{"compound": "second transition state in the aqueous cleavage of the Si-C bond of Si(OH)3-CH2SiH3 (a cluster model of SiC or SiCO) by F⁻ with NH4⁺", "system": "3 further explicit waters, etchant at 1 mol/L, its parts already together, associative path; at this point: Si-C breaks and H transfer", "method": "ωB97M-V/SMD//B3LYP-D4", "Si-C Wiberg bond order (bond to the leaving group)": 0.14, "partial charge on the central Si from IAO population analysis [e]": 1.96, "net atomic charge of the leaving C from IAO population analysis [e]": -1.22}
{"compound": "the first transition state in the aqueous cleavage of the Si-C bond of SiF3-CH3 (a cluster model of a low-k organosilicate) by H3PO4", "system": "3 further explicit waters, etchant at 1 mol/L, associative path; at this point: Si-O forms", "method": "ωB97M-V/SMD//B3LYP-D4", "Si-C Wiberg bond order (bond to the leaving group)": 0.83, "partial charge on the central Si from IAO population analysis [e]": 1.95, "net atomic charge of the leaving C from IAO population analysis [e]": -0.94, "Wiberg bond order of the Si–O bond being formed": 0.23}
{"compound": "intermediate in the aqueous cleavage of the Si-C bond of Si(OH)3-CH3 (a cluster model of a low-k organosilicate) by HF", "system": "3 further explicit waters, etchant at 1 mol/L, associative path; at this point: adduct", "method": "ωB97M-V/SMD//B3LYP-D4", "Si-C Wiberg bond order (bond to the leaving group)": 0.77, "partial charge on the central Si from IAO population analysis [e]": 1.82, "net atomic charge of the leaving C from IAO population analysis [e]": -0.92, "Si-F WBO (newly formed bond)": 0.45}
{"compound": "second transition state in the aqueous cleavage of the Si-C bond of SiF-CH2 at a corner of the cage Si4(CH2)6, whose other corners bear H (a cluster model of SiC) by OH⁻", "system": "3 further explicit waters, etchant at 1 mol/L, associative path; at this point: Si-C breaks and H transfer", "method": "ωB97M-V/SMD//B3LYP-D4", "Si-C Wiberg bond order (bond to the leaving group)": 0.17, "partial charge on the central Si from IAO population analysis [e]": 1.71, "net atomic charge of the leaving C from IAO population analysis [e]": -1.23}
{"compound": "the first transition state in the aqueous cleavage of the Si-C bond of Si(OSiH3)3-CH3 (a cluster model of a low-k organosilicate) by F⁻", "system": "3 further explicit waters, etchant at 1 mol/L, associative path; at this point: Si-F forms", "method": "ωB97M-V/SMD//B3LYP-D4", "Si-C Wiberg bond order (bond to the leaving group)": 0.81, "partial charge on the central Si from IAO population analysis [e]": 1.79, "net atomic charge of the leaving C from IAO population analysis [e]": -0.91, "Wiberg bond order of the Si–F bond being formed": 0.19}
{"compound": "second transition state in the aqueous cleavage of the Si-C bond of Si(OH)3-CH2SiH3 (a cluster model of SiC or SiCO) by water", "system": "4 further explicit waters, in pure water, associative path; at this point: Si-C breaks and H transfer", "method": "ωB97M-V/SMD//B3LYP-D4", "Si-C Wiberg bond order (bond to the leaving group)": 0.16, "partial charge on the central Si from IAO population analysis [e]": 1.90, "net atomic charge of the leaving C from IAO population analysis [e]": -1.23}
{"compound": "first transition state in the aqueous cleavage of the Si-C bond of Si(OH)3-CH2SiH3 (a cluster model of SiC or SiCO) by HF", "system": "no further explicit waters, etchant at 1 mol/L, associative path; at this point: Si-F forms and H transfer", "method": "ωB97M-V/SMD//B3LYP-D4", "Si-C Wiberg bond order (bond to the leaving group)": 0.81, "partial charge on the central Si from IAO population analysis [e]": 1.84, "net atomic charge of the leaving C from IAO population analysis [e]": -1.12, "Wiberg bond order of the Si–F bond being formed": 0.20}
{"compound": "second transition state in the aqueous cleavage of the Si-C bond of Si(OH)3-CH2Cl (a cluster model of a low-k film, as made or after a plasma) by HF", "system": "3 further explicit waters, etchant at 1 mol/L, associative path; at this point: Si-C breaks and 2 H transfers", "method": "ωB97M-V/SMD//B3LYP-D4", "Si-C Wiberg bond order (bond to the leaving group)": 0.15, "partial charge on the central Si from IAO population analysis [e]": 1.96, "net atomic charge of the leaving C from IAO population analysis [e]": -0.78}
{"compound": "second transition state in the aqueous cleavage of the Si-C bond of Si(OH)3-CH2SiH3 (a cluster model of SiC or SiCO) by HF2⁻", "system": "3 further explicit waters, etchant at 1 mol/L, associative path; at this point: Si-C breaks and 3 H transfers", "method": "ωB97M-V/SMD//B3LYP-D4", "Si-C Wiberg bond order (bond to the leaving group)": 0.14, "partial charge on the central Si from IAO population analysis [e]": 1.96, "net atomic charge of the leaving C from IAO population analysis [e]": -1.23}
{"compound": "first transition state in the aqueous cleavage of the Si-C bond of Si(OH)3-CH3 (a cluster model of a low-k organosilicate) by OH⁻ with N(CH3)4⁺", "system": "3 further explicit waters, etchant at 1 mol/L, its parts already together, associative path; at this point: Si-O forms", "method": "ωB97M-V/SMD//B3LYP-D4", "Si-C Wiberg bond order (bond to the leaving group)": 0.79, "partial charge on the central Si from IAO population analysis [e]": 1.78, "net atomic charge of the leaving C from IAO population analysis [e]": -0.92, "Wiberg bond order of the Si–O bond being formed": 0.23}
{"compound": "intermediate in the aqueous cleavage of the Si-C bond of Si(CH2SiH3)F2-CH2SiH3 (a cluster model of SiC or SiCO) by HF2⁻", "system": "3 further explicit waters, etchant at 1 mol/L, associative path; at this point: adduct", "method": "ωB97M-V/SMD//B3LYP-D4", "Si-C Wiberg bond order (bond to the leaving group)": 0.78, "partial charge on the central Si from IAO population analysis [e]": 1.78, "net atomic charge of the leaving C from IAO population analysis [e]": -1.10}
{"compound": "the first transition state in the aqueous cleavage of the Si-C bond of Si(OH)3-CH=CH2 (a cluster model of a low-k film, as made or after a plasma) by HF2⁻", "system": "3 further explicit waters, etchant at 1 mol/L, associative path; at this point: Si-F forms", "method": "ωB97M-V/SMD//B3LYP-D4", "Si-C Wiberg bond order (bond to the leaving group)": 0.75, "partial charge on the central Si from IAO population analysis [e]": 1.81, "net atomic charge of the leaving C from IAO population analysis [e]": -0.59, "Wiberg bond order of the Si–F bond being formed": 0.20}
{"compound": "the first transition state in the aqueous oxidation of the Si-C bond of Si(OH)3-CH3 (a cluster model of a low-k organosilicate) by H2O2", "system": "3 further explicit waters, etchant at 1 mol/L, multistep oxidation; at this point: Si-O forms and 2 H transfers", "method": "ωB97M-V/SMD//B3LYP-D4", "Si-C Wiberg bond order (bond to the leaving group)": 0.75, "partial charge on the central Si from IAO population analysis [e]": 1.78, "net atomic charge of the leaving C from IAO population analysis [e]": -0.93, "Wiberg bond order of the Si–O bond being formed": 0.39}
{"compound": "the intermediate in the aqueous cleavage of the Si-C bond of Si(OH)3-C(SiH3)3 (a cluster model of SiC or SiCO) by F⁻", "system": "3 further explicit waters, etchant at 1 mol/L, associative path; at this point: adduct", "method": "ωB97M-V/SMD//B3LYP-D4", "Si-C Wiberg bond order (bond to the leaving group)": 0.67, "partial charge on the central Si from IAO population analysis [e]": 1.81, "net atomic charge of the leaving C from IAO population analysis [e]": -1.44, "Si-F WBO (newly formed bond)": 0.44}
{"compound": "third transition state in the aqueous cleavage of the Si-C bond of SiF3-CH3 (a cluster model of a low-k organosilicate) by acid hydrolysis with H3O⁺", "system": "3 further explicit waters, etchant at 1 mol/L, associative path; at this point: Si-O breaks", "method": "ωB97M-V/SMD//B3LYP-D4", "Si-C Wiberg bond order (bond to the leaving group)": 0.81, "partial charge on the central Si from IAO population analysis [e]": 1.93, "net atomic charge of the leaving C from IAO population analysis [e]": -0.94}
{"compound": "first intermediate in the aqueous cleavage of the Si-C bond of SiF3-CH3 (a cluster model of a low-k organosilicate) by F⁻", "system": "4 further explicit waters, etchant at 1 mol/L, associative path; at this point: adduct", "method": "ωB97M-V/SMD//B3LYP-D4", "Si-C Wiberg bond order (bond to the leaving group)": 0.79, "partial charge on the central Si from IAO population analysis [e]": 1.95, "net atomic charge of the leaving C from IAO population analysis [e]": -0.94}